r2SCAN predicts that indium arsenide (InAs) (F4̄3m, cubic) (relaxed [111] tensile loading at a fixed hydrostatic pressure of 8 GPa, with the pressurized crystal as the stress and strain reference) has a volumetric strain at a tensile strain of 30% of 9.4 %.
RPBE//rev-vdW-DF2 gives the reaction MoF6(g) + 3/2 H2(g) + NH3(g) → MoN(s) + 6 HF(g) (remark: this method missed its lab check, putting depositions too far uphill) a ΔEel for the reaction of 1.50 eV, a free energy change of the reaction at 200 °C, 1 bar of each gas of -0.13 eV, a free energy change of the reaction at 300 °C, 1 bar of each gas of -0.48 eV and a free energy change of the reaction at 400 °C, 1 bar of each gas of -0.83 eV.
r²SCAN+rVV10 on rescaled r²SCAN geometries gives Ar trapped at a vacancy of Al in AuAl2 (Fm-3m) (remark: not checked against measurements) a base-10 logarithm of the number of vacancies per host atom needed to bind half of the argon atoms at 100 °C of -39.7, a base-10 logarithm of the number of vacancies per host atom needed to bind half of the argon atoms at 400 °C of -22.1 and a base-10 logarithm of the number of vacancies per host atom needed to bind half of the argon atoms at 800 °C of -13.9.
HSE06 (relaxed in HSE06) gives interstitial O in amorphous In-Ga oxide (In:Ga = 2:1) (at a site where it rests at charge 0 as a peroxide ion, with O bonded to Ga at 1.92 Å, In at 2.18 Å, and O bonded to In at 2.15 Å, In at 2.26 Å, Fermi level at the conduction band minimum, against ½O2) (remark: a learned potential made the glass; not checked against measurements, and a related check on crystals missed; one site in one model) a defect formation energy E^f[X^q] for q = 0 of 0.88 eV, a defect formation energy E^f[X^q] for q = -1 of 0.53 eV and a defect formation energy E^f[X^q] for q = -2 of -0.76 eV.
r²SCAN+rVV10 predicts that the reaction In* + THF(g) → In(THF)* at a top In atom (originally bonded to 6 F) on InF₃ (011̄2) surface (simulation cell with a 1.17 nm² cross-section parallel to the surface) (remark: not checked against measurements) has a ΔE_rxn for the ligand-uptake step of -1.06 eV.
r²SCAN+rVV10 predicts that the etch step CH2F2(g) → CH2F (on 1 S) + F (on 1 Zn) (CH2F2 breaking its C-F bond) on zinc-blende-structure ZnS(110), clean (simulation cell with a 1.22 nm² cross-section parallel to the surface) (remark: not checked against measurements) has an activation energy Ea, referenced to the adsorbed state of 1.29 eV, an apparent activation barrier relative to the separated reactants of 0.87 eV, a reverse reaction barrier of 0.82 eV and an effective activation energy Ea,eff (largest uphill climb from any state to a later one) of 1.29 eV.
PBEsol predicts that w-ZnO:Co with Co at 16.7% of cation sites (fully relaxed, single Zn₄₀Co₈O₄₈ SQS) (remark: the same calculation in HSE06 missed its lab check; a structure has almost no gap, so the k-mesh may be too coarse) has a computed energy gap (counting any defect levels) of 0.00 eV.
r2SCAN predicts that interstitial Pt in a-SiCN:H with 39 at.% H (+3 charge state, Fermi level at the middle of the gap, averaged over supercells using the most stable site in each) (remark: not checked against measurements; the glass is a bond-switching model; charge or spin leaves the guest in some cells; the glass settled further in some cells) has an incorporation energy with respect to bulk Pt of 7.01 eV and an insertion energy relative to an isolated Pt atom of 1.34 eV.
r²SCAN ΔSCF on r²SCAN+rVV10 geometries gives an O atom (bonded to H and C, and to Ti of the surface; donating an H bond to Cl) of intact adsorbed MeOH on chlorinated rutile TiO2(110), with 2.6 terminal Cl and 2.6 bridging Cl per nm² (areal coverage of 0.87 per square nanometer) (remark: its lab check passed, but had no case like this) an EB(O 1s) (adsorbate-free surface E_vac = 0, calibrated to one experimental line) of 539.36 eV, a ΔEB(O 1s) relative to the substrate line of 2.78 eV, an initial-state term of ΔEB(O 1s) relative to the substrate line of 1.06 eV and a final-state (screening) contribution to the O 1s binding energy shift from the substrate line of 1.72 eV.
optB88-vdW//rev-vdW-DF2 gives the reaction Rh(CH2CHCHCH2)(Cp)* → Rh(Cp)* + CH2CHCHCH2* on Rh(111) precovered with 1.9 (Cp) per nm² (1.57 nm² of surface per periodic cell) (remark: the same calculation in rev-vdW-DF2 missed its lab check on clean surfaces' barriers; an adsorbate's ring lies on the surface, and has nearly left its metal; an adsorbed state may be short-lived; the barrier may be too high, as the path starts above the reactants' lowest state; DFT didn't follow the whole path) a forward barrier Ea,fwd, referenced to the adsorbed reactant of 1.31 eV.
harmonic transition-state theory on optB88-vdW//rev-vdW-DF2 predicts that Mo(N(CH₃)₂)4* -> Mo(CH₃NCH₂)(N(CH₃)₂)3* + H* on Mo(110) with 5.7×10¹⁴ CH₃ cm⁻² preadsorbed (1.75 nm² of surface per periodic cell) (remark: the same calculation in rev-vdW-DF2 missed its lab check on clean surfaces' barriers; may be too fast, as any rise to the separated fragments isn't counted) has a log10 of the forward rate coefficient in s⁻¹ at 200 °C of 9.5, a log10 of the forward rate coefficient in s⁻¹ at 300 °C of 10.0 and a log10 of the forward rate coefficient in s⁻¹ at 400 °C of 10.4.
detailed balance with unit sticking on rev-vdW-DF2 predicts that Al(CH3CH(CH2)CH3)F2 adsorbed on Al-terminated D023-ZrAl3(110) (remark: this method missed its lab check on binding energies) has a log10 of the rate constant for desorption in s⁻¹ at 200 °C of -4.4, a log10 of the rate constant for desorption in s⁻¹ at 300 °C of -0.5 and a log10 of the rate constant for desorption in s⁻¹ at 400 °C of 2.2.
r²SCAN+rVV10 gives the band of the C-C stretch of CH bonded to two C and Hf (the lower in wavenumber of 2 such; one mode per cell) at the reacting site before the step O-Hf(C5H5)(OH)2* + H2O → O-Hf(OH)3* + CpH (earlier: HfCp(NMe2)3 binds at O-H and loses NMe2 as HNMe2, then H2O replaces the grafted group's NMe2 with OH, releasing HNMe2 (twice)) on α-cristobalite SiO2(101) with 4.9 single silanols per nm² (1.6 nm² cell) a mean bond length ⟨r⟩ of the stretching bonds of 1.417 angstrom and a Cartesian interatomic force constant along the bond of 28.8 eV/Å².
r²SCAN+rVV10 predicts that (001)-oriented polar orthorhombic ZrO₂ (space group Pca2_1) between short-circuited (111)-oriented gold electrodes (film 8 cation planes thick, fcc Au electrodes strained to fit it, ideal sharp interfaces, uniformly polarized single domain, P referenced to the cubic fluorite structure, first plane at the interface the polarization points away from) (remark: not checked against measurements; an electrode reconstructed) has a N(EF) in cation plane 1 of 0.0078 per eV per cation, a N(EF) in cation plane 2 of 0.00058 per eV per cation, a N(EF) in cation plane 3 of 4e-05 per eV per cation, a N(EF) in cation plane 4 of 5.6e-06 per eV per cation, a N(EF) in cation plane 5 of 2.4e-05 per eV per cation and a N(EF) in cation plane 6 of 0.00026 per eV per cation.
DD-r²SCAN predicts that Sr_La in A-type lanthanum oxide (overall spin moment 2 μB when the defect charge is +1, 1 μB when it is 0) (remark: the same atoms are lower as another defect; such values missed their lab check) has a vertical photoluminescence energy for electron capture at charge +1 of 3.99 eV.
r²SCAN ΔSCF predicts that the nearest metal to an H on metal at an O vacancy holding one H (charge -1; with two electrons trapped on metals) in amorphous GaZnO_x (Ga/Zn = 5/1) (remark: not checked against measurements; a learned potential made the glass; without the cell's charged background, about 0.2 eV higher per unit of positive charge) has a Zn 2p BE shift vs. the defect-free film's Zn mean (average of 4 Zn sites) of 0.09 eV, a Zn 2p BE shift vs. the defect-free film's Zn mean (lowest of 4 Zn sites) of -0.21 eV and a XPS binding-energy shift of Zn 2p from the zinc average in the defect-free film (highest value among 4 sites where the probed atom is Zn) of 0.20 eV.
r²SCAN+rVV10 gives the etch step (*Ge)2(*GeH)GeBr + HBr(g) → (*Ge)2GeBr2 + *GeH2 (HBr breaking the Ge-Ge dimer bond) on Ge(100)-2×1 with the dangling bond of every dimer atom saturated by one H (computational cell spanning 1.28 nm² in the surface plane) a ZPE correction to Ea (adsorbed state → TS) of -0.07 eV, a change in zero-point energy from the separated reactants to the transition state of -0.04 eV, a zero-point energy correction to the adsorption energy prior to reaction of 0.03 eV and a zero-point vibrational energy (ZPVE) contribution to the reaction energy from isolated reactants to product of 0.05 eV.
PBEsol predicts that randomly placed Si vacancies in titanium monosilicide (TiSi) (Pnma, orthorhombic) (starting from ferromagnetic order, with defects on 24% of silicon positions, or 12.0 out of 100 sites in the crystal) (remark: the lattice partly rebuilt itself on relaxing; a cell changed shape, which a film might not allow; not fully relaxed; relaxed without spin) has a density of 4.18 g/cm³ and a (V − V_perfect)/V_perfect at equal number of lattice sites (uncertainty ≥ 0.5 pp) of -5.4 %.
RPBE at r²SCAN's lattice gives Pᵢ in zinc-blende indium phosphide (F4̄3m, cubic) (charge +3, Td symmetry, local vibrational mode: the 2nd highest of 2 found about its light atoms, mostly of atoms other than the defect's P, in a phonon gap) (remark: its lab check passed, but had no case like this; further local modes may be missing; may depend on the cell's size and k-points) a harmonic frequency of 250 1/cm.
rev-vdW-DF2 predicts that the elementary step CH₃CH₂CH₂* → CH₃CHCH₂* + H* at the Si/Ti-terminated (0001) surface of Ti₅Si₃ (remark: not checked against measurements; the program warned about an electronic state) has an energy of reaction with all species adsorbed separately of -0.68 eV.
r²SCAN molecular dynamics gives the recoil ejection of HfF5 from the surface of initially bare amorphous HfO2, then modified (O replaced by 2 F: 5.0 per nm²) (kick along the outward normal to the group HfF5 as a whole with ligands that it shared with its neighbours, which has 1 Hf-F and 4 F-Hf bonds to the surface and whose Hf lies 1.87 Å below the highest atom, 1.19 nm² cell at 0 K, one trajectory after a recoil of 13.05 eV) (remark: a learned potential made the glass) a change in HfF₅ height from 0 to 17.03 fs of 0.50 angstrom, a change in HfF₅ height from 0 to 38.03 fs of 1.05 angstrom, a change in HfF₅ height from 0 to 59.03 fs of 1.53 angstrom, a change in HfF₅ height from 0 to 82.43 fs of 2.04 angstrom, a change in HfF₅ height from 0 to 106.57 fs of 2.53 angstrom and a change in HfF₅ height from 0 to 130.6 fs of 3.00 angstrom.
DD-PBE0 on HSE06 geometries gives Ag_Si in β-silicon nitride (charge -1, spin 1, about Cs symmetry, nucleus: N with 3 Si at 1.72 to 1.74 Å, 4.62 Å from the atom with the most spin) a ¹⁴N isotropic hyperfine coupling constant of 3.83 MHz, a nitrogen-14 anisotropic hyperfine parameter (A∥ − a)/2 of 1.34 MHz, a CQ(¹⁴N) of -2.10 MHz and a Voronoi spin population of the atom of 0.047 electrons.
r2SCAN predicts that an H atom (neighbours Zn at 1.62 Å (which has 3 O), In at 2.00 Å (5 O); nearest O at 2.62 and 2.86 Å) at an O vacancy holding one H (charge 0; as H on metal; the missing O was bonded to 2 In and 2 Zn; nearest metals Zn at 1.8 Å, In at 2.1 Å, Zn at 2.5 Å, In at 2.5 Å and Zn at 3.7 Å) in amorphous phase of In-Ga-Zn-O with 3:1:1 cation stoichiometry (remark: not checked against measurements; a learned potential made the glass; it may ionize in a larger cell; this form is never the stable one in HSE06) has an isotropic part of the ¹H hyperfine tensor of 25.5 MHz, a ¹H hyperfine coupling tensor principal component (smallest in magnitude) of 23.3 MHz, an intermediate-magnitude principal value of the ¹H hyperfine tensor of 23.7 MHz and a largest-magnitude eigenvalue of the ¹H hyperfine matrix of 29.4 MHz.
rev-vdW-DF2 predicts that the reaction [CH3][N]1[Si]2[N]([CH3])[C]12[CH3]* → cyclo[C(CH3)N(CH3)SiN(CH3)]* on Ni/Si-terminated NiSi(010) (axes b < a < c) (remark: not checked against measurements) has an energy of reaction with all species adsorbed separately of 0.00 eV.
r²SCAN+rVV10 predicts that the band of the bend of CH bonded to two C and Ir (mixed with the C-C stretch of CH bonded to two C and Ir; the 2nd highest in wavenumber of 5 such; 2 modes per cell) at the reacting site before the step C5H5* + H* → CpH (earlier: CpH dissociates at a bond to H) on bare Ir(111) (1.0 nm² cell) has an assigned motion's contribution to the vibrational band of 76 %.
rev-vdW-DF2//r²SCAN+rVV10 predicts that the etch step *In + *OH + HBr(g) → *In-Br + H2O(g) (HBr turning OH into H2O, with its Br going to In; once the site has reacted with 1 HBr) on amorphous InGaZnO₄ at zero adsorbate coverage (simulation cell with a 1.16 nm² cross-section parallel to the surface) (remark: not checked against measurements; one patch of a glass that a learned potential made; other bonds change too; the path doesn't form the gaseous product; the reference surface relaxed to a lower form) has an ETS − E_products(ads) of 1.24 eV.
a mean-field microkinetic model on optB88-vdW//rev-vdW-DF2 (worse than guessing on published processes) predicts that the Co(tmeda)Cl₂ plus (CH₃)₃CNH₂ thermal ALD route to Co on Co(0001), precursor dosed first (doses: 10 Pa for 2 s then 100 Pa for 10 s, with 5 s purges, tmeda: tetramethylethylenediamine) (remark: this model missed its lab check; the model has no sink for the precursor's carbon, so any that stays limits growth; saturation is unsure, as dense layers rebuild the surface; no growth of Co; that may be false, as this functional puts deposition too far uphill) has a net Co GPC at 300 °C of 0.00 atoms/nm² and a net Co GPC at 400 °C of 0.00 atoms/nm².
HSE06 predicts that a Ga vacancy near the Al₂SiO₅/GaN(0001) interface (4.1 Å into GaN from interface 2, N-face GaN (0001̄) / Al₂SiO₅, 4-fold N coordination) (remark: one site in one model; this method missed its lab check) has an effective correlation energy U for defect charge q = 0 of 0.56 eV and an effective correlation energy U for defect charge q = -1 of 0.39 eV.
r²SCAN on HSE06 geometries gives Mn on Hf's site in HfZrO4 (Pc) (polar orthorhombic phase, Hf and Zr in alternate (001) planes, charge +1, spin 2, about C1 symmetry, nucleus: Mn with 6 O at 1.87 to 1.99 Å, part of the defect and with the most spin) (remark: transition-metal guests' couplings missed their lab check; a state with opposed spins is lower; the ground state is unsure; the orbital term is left out, and may be large) an A_iso(⁵⁵Mn) of -87.3 MHz and a ⁵⁵Mn anisotropic hyperfine coupling b (A∥ = a + 2b) of -5.20 MHz.
HSE06 on r²SCAN geometries gives an In atom (bonded to 6 O; 3.44 Å from the defect) at an O vacancy with one H 2.8 Å away (charge -1; as H on metal; the missing O was bonded to 4 In; the metals nearest to the vacant site are In at 1.8 Å, In at 2.1 Å, In at 2.1 Å, In at 2.6 Å and In at 3.7 Å) in In₂O₃ in the amorphous state (remark: such values missed their lab check, which had only other elements; a learned potential made the glass; it may ionize in a larger cell; metals trap two of the electrons, and in HSE06 such forms are almost never as stable as charge +1) an indium-115 quadrupolar coupling C_Q of 192 MHz.
r²SCAN+rVV10 predicts that zinc blende AlN co-doped with 16.7% Be and 16.7% Zr on the cation sites (fully relaxed, single Al₃₂Be₈Zr₈N₄₈ SQS) (remark: not checked against measurements; sensitive to the k-mesh or electronic state) has an energy referenced to the wurtzite polymorph of 61.8 meV per formula unit.
HSE06 gives carbon substituted for silicon near the interface of SiO₂ with the (11̄00) face of 4H-SiC (distance to interface 1 = 0.3 Å, in a-SiO₂, nearest neighbors 1 × C, 3 × O) (remark: one site in one model; includes a wider rearrangement of the stack; involves a charge that breaks a bond of the interface's own; this method missed its lab check; includes rebonding) a ΔQ (0/-2) of 15.4 amu^½ Å.